Simulation summary

Within r2SCAN on r2SCAN+rVV10 geometries, an unsupported (110) nanosheet comprising 5 cationic layers of c-ZrO2 (Fm-3m) (no adsorbates, symmetry imposed) (remark: not checked against measurements) is found to have a ΔE_bulk of the parent phase relative to the m-phase (P21/c) of 167.6 meV per cation.

Within LDA on r2SCAN+rVV10 geometries, a free-standing (100) film of 4 cation layers cut from polar orthorhombic (Pca21) HfO2 (polar axis c, in-plane lattice relaxed, with areas as cut, bare) (remark: not checked against measurements) is found to have a ΔE_bulk of the parent phase relative to the m-phase (P21/c) of 48.6 meV per cation.

a free-standing (110) slab of tetragonal (P42/nmc) Hf0.5Zr0.5O2 with 6 cation layers (2 peroxo-type O adatom(s) per 26 Å² surface cell on each side, layer-by-layer Hf/Zr ordering, indices of the 3.6 × 3.6 × 5.2 Å bulk cell) was studied in LDA on r2SCAN+rVV10 geometries (remark: not checked against measurements), where its ΔE_bulk of the parent phase relative to the m-phase (P21/c) equals 84.7 meV per cation.